{"formula": "TeV2", "sg": "No. 129", "case": "point defect I(Te), substitution level 1/8", "xc": "r²SCAN+D3(BJ)", "ΔE_sub [eV]": 0.67}
{"formula": "AgF6K", "sg": "No. 166", "case": "point defect Cd(Ag), substitution level 1/4", "xc": "PBEsol+D3(BJ)", "remark": "doubtful: it includes the strain energy of another functional's geometry", "ΔE_sub [eV]": 0.44}
{"formula": "La7Rh3", "sg": "No. 186", "case": "point defect Ir(Rh), substitution level 1/12", "xc": "hybrid DFT (HSE06)", "remark": "doubtful: it includes the strain energy of another functional's geometry", "ΔE_sub [eV]": 0.03}
{"formula": "InSr2", "sg": "No. 157", "case": "point defect Mg(In) (6-fold site), substitution level 1/9", "xc": "vdW-DF2", "remark": "doubtful: it includes the strain energy of another functional's geometry", "ΔE_sub [eV]": 1.22}
{"formula": "W5Si3", "sg": "C2/c", "case": "Ag substituting for W (15-fold site), 1 in 20", "xc": "hybrid DFT (HSE06)", "ΔE_sub [eV]": 1.91}
{"formula": "Mg3Pd2PtY3", "sg": "No. 157", "case": "point defect Zn(Mg), substitution level 1/9", "xc": "DFT (r2SCAN)", "ΔE_sub [eV]": -0.10}
{"formula": "orthorhombic AgCNS", "case": "point defect Te(S), substitution level 1/8", "xc": "DFT (LDA)", "remark": "doubtful: it includes the strain energy of another functional's geometry", "ΔE_sub [eV]": 1.02}
{"formula": "Sb3Ti2Zn", "sg": "No. 115", "case": "point defect Cd(Zn), substitution level 1/4", "xc": "DFT-PBEsol", "ΔE_sub [eV]": 0.60}
{"formula": "GeYZr", "sg": "No. 139", "case": "point defect As(Ge), substitution level 1/10", "xc": "MACE-MPA-0 (machine-learned potential)", "ΔE_sub [eV]": -0.93}
{"formula": "BeGaAlSe4", "sg": "I-4", "case": "Pb substituting for Al, 1 in 8", "xc": "DFT (r2SCAN)", "ΔE_sub [eV]": 2.55}
{"formula": "Bi3La4Te", "sg": "No. 139", "case": "point defect Fe(Bi) (site 1 of 2), substitution level 1/12", "xc": "hybrid DFT (HSE06)", "remark": "doubtful: a missing or small moment may come from starting with too little spin, or none", "ΔE_sub [eV]": 5.92}
{"formula": "Ge2Si7Sn3", "sg": "No. 6", "case": "point defect C(Ge) (next to 2 Si and 2 Sn), substitution level 1/4", "xc": "hybrid DFT (HSE06)", "remark": "doubtful: it includes the strain energy of another functional's geometry", "ΔE_sub [eV]": 1.84}
{"formula": "LiPSr", "sg": "No. 187", "case": "point defect Bi(Sr), substitution level 1/8", "xc": "PBEsol+D3(BJ)", "remark": "doubtful: it includes the strain energy of another functional's geometry", "ΔE_sub [eV]": 2.37}
{"formula": "A15 Mo3Pt", "sg": "No. 223", "case": "point defect Al(Pt), substitution level 1/8", "xc": "DFT (r2SCAN)", "ΔE_sub [eV]": -0.63}
{"formula": "Hf4CoBi2", "sg": "C2/c", "case": "Ru substituting for Co, 1 in 4", "xc": "vdW-DF2", "remark": "doubtful: it includes the strain energy of another functional's geometry", "ΔE_sub [eV]": -0.29}
{"formula": "CuAu-ordered AlCuSe2", "case": "point defect Ni(Cu), substitution level 1/8", "xc": "vdW-DF2", "remark": "doubtful: it includes the strain energy of another functional's geometry", "ΔE_sub [eV]": 0.55}
{"formula": "1T-S2Ti", "case": "point defect Br(S), substitution level 1/18", "xc": "rVV10", "ΔE_sub [eV]": -0.39}
{"formula": "AgAu6Mg", "sg": "No. 187", "case": "point defect Cd(Au) (site 2 of 2), substitution level 1/18", "xc": "BEEF-vdW", "remark": "doubtful: it includes the strain energy of another functional's geometry", "ΔE_sub [eV]": 0.00}
{"formula": "monoclinic C5Nb6", "case": "point defect Pb(Nb) (site 2 of 2), substitution level 1/18", "xc": "hybrid DFT (HSE06)", "ΔE_sub [eV]": 7.46}
{"formula": "AlTaTiW", "sg": "No. 216", "case": "point defect Zr(Ti), substitution level 1/8", "xc": "DFT-PBEsol", "ΔE_sub [eV]": 0.44}
{"formula": "Sc3Ru2In3", "sg": "P-62m", "case": "Ga substituting for In, 1 in 9", "xc": "hybrid DFT (HSE06)", "ΔE_sub [eV]": -0.12}
{"formula": "FPRhSr", "sg": "No. 129", "case": "point defect Ir(Rh), substitution level 1/8", "xc": "DFT-PBEsol", "remark": "doubtful", "ΔE_sub [eV]": 0.32}
{"formula": "As2Ni4Sc", "sg": "No. 136", "case": "point defect Y(Sc), substitution level 1/4", "xc": "hybrid DFT (HSE06)", "remark": "doubtful: it includes the strain energy of another functional's geometry", "ΔE_sub [eV]": -0.30}
{"formula": "Nb3Si2", "sg": "No. 127", "case": "point defect Mn(Si), substitution level 1/12", "xc": "DFT-PBEsol", "ΔE_sub [eV]": 1.65}